formula & symmetry & system & method & GGA-PBE energy difference, this structure minus the lower one in the trial report [meV per atom] \\
\hline
WTcIr2 & No. 25 & compare: structure & PBE against the same structure & 23 \\
indium monobismuthide (InBi) & No. 129 & compare: structure & PBE against the same structure & -5 \\